1. Mg2Cd3SSe4 [Cm], neutral Mg vacancy (next to 3 S and 1 Se), 30-atom cell, from the pure elements: LDA (remark: doubtful: it includes the strain energy of another functional's geometry) formation energy E<sub>f</sub> 5.50 eV
2. AlHg<sub>2</sub>AgSe<sub>4</sub> [#121], zinc replacing mercury, 1-in-8 replacement: PBEsol calculated energy separation between the highest filled and lowest empty states 0.094 eV
3. V<sub>2</sub>CaO<sub>5</sub> [#59], niobium replacing vanadium, dopant: Nb, 25%: PBEsol (remark: not the ground state; doubtful: the moment doesn't fit the electron count, so bands are partly filled on this k-mesh) total spin moment m<sub>s</sub> of the cell 3.249 μB, maximum atom-resolved spin moment 0.874 μB
4. InAu<sub>12</sub>Si [#148]: LDA (remark: doubtful: it includes the strain energy of another functional's geometry) mixing enthalpy with respect to R-3 Au<sub>6</sub>Si and R-3 Au<sub>6</sub>In -17.80 meV per atom
5. MnW<sub>2</sub>Ti [#129]: MACE-MPA-0 (machine-learned potential) Hill-averaged shear modulus G<sub>H</sub> 88.16 GPa, E<sub>VRH</sub> 236.9 GPa, elastic constant C<sub>11</sub> 360.6 GPa, elastic constant C<sub>12</sub> 210.3 GPa, elastic constant C<sub>13</sub> 174.1 GPa, elastic constant C<sub>33</sub> 432.2 GPa
6. Mn<sub>5</sub>Nb<sub>4</sub>Zr [#123], (1 0 1) face, thickness t = 6.0 Å: PET-OMat-S (machine-learned potential) γ<sub>surf</sub> 2.57 J m-2
7. RuLaGe<sub>3</sub> [#107]: BLYP (remark: doubtful: it includes the strain energy of another functional's geometry) formation enthalpy -0.48 eV/atom
8. TiVPt3Si5 [P3m1], Ag substituting for Pt (site 3 of 3), 1 in 9: r2SCAN+rVV10 (remark: doubtful: it includes the strain energy of another functional's geometry) substitutional energy 2.67 eV
9. Sn<sub>2</sub>NiMg [#65], (1 0 0) face, thickness t = 4.6 Å: r2SCAN γ<sub>surf</sub> 0.85 J m-2
10. In<sub>6</sub>N<sub>3</sub>PAs<sub>2</sub> [#156]: PBEsol average DOS within approximately ±0.4 eV of the Fermi level 0.146 states/eV per atom
11. Ga<sub>2</sub>MoNb<sub>2</sub> [#127], (1 0 0) face, thickness t = 10.1 Å: PBEsol vacuum work function 4.30 eV
12. ScYCS [#160]: LDA+SOC average DOS within approximately ±0.2 eV of the Fermi level 0.066 states/eV per atom
13. CdHgTe2 [Pnma], (001) surface, 12.0 Å film: WC electron affinity (EA) 3.83 eV
14. MnCoZn2 [P4mm]: r2SCAN unit-cell edge length a 3.758 angstrom, c-axis lattice parameter 7.328 angstrom
15. MgC<sub>2</sub> (magnesium acetylide) [#136], cadmium replacing magnesium, 1-in-16 replacement: r2SCAN+SOC calculated largest energy gap near the Fermi level 2.620 eV, calculated energy separation between the highest filled and lowest empty states 2.620 eV
16. Cr<sub>5</sub>CsS<sub>8</sub> [#12]: LDA (remark: not the ground state) maximum atom-resolved spin moment 3.255 μB
17. Pd<sub>3</sub>Mo [#139], (1 0 0) face, thickness t = 7.7 Å: r2SCAN average DOS within approximately ±0.2 eV of the Fermi level 0.939 states/eV per atom
18. FeRuLaSi<sub>2</sub> [#119], (1 0 0) face, thickness t = 4.1 Å: PBEsol net magnetization 0.28 μB/atom
19. Mo<sub>3</sub>TiS<sub>7</sub>Se [#6]: LDA average DOS within approximately ±0.4 eV of the Fermi level 0.336 states/eV per atom
20. Sc<sub>2</sub>SiTe [#166]: PET-MAD-S 1.6 (machine-learned potential) Hill-averaged shear modulus G<sub>H</sub> 45.16 GPa, E<sub>VRH</sub> 109.1 GPa, elastic constant C<sub>11</sub> 115.5 GPa, elastic constant C<sub>12</sub> 27.55 GPa, elastic constant C<sub>13</sub> 40.14 GPa, elastic constant C<sub>33</sub> 114.3 GPa
21. Ga<sub>2</sub>In<sub>4</sub>P<sub>5</sub>As [#6]: PBEsol calculated largest energy gap near the Fermi level 0.480 eV, calculated energy separation between the highest filled and lowest empty states 0.480 eV
22. Al<sub>2</sub>SrH<sub>2</sub> [#164], (11-20) face, thickness t = 11.3 Å: r2SCAN (remark: doubtful: it includes the strain energy of another functional's geometry) γ<sub>surf</sub> 1.20 J m-2
23. SrGe2 [R-3m], As substituting for Ge (site 1 of 2), 1 in 16: PBEsol substitutional energy -0.21 eV
24. Bi<sub>3</sub>Se<sub>4</sub> [#166], sulfur replacing selenium (6-fold site), 1-in-16 replacement: PBEsol+D3(BJ) (remark: doubtful: it includes the strain energy of another functional's geometry) substitutional energy -0.21 eV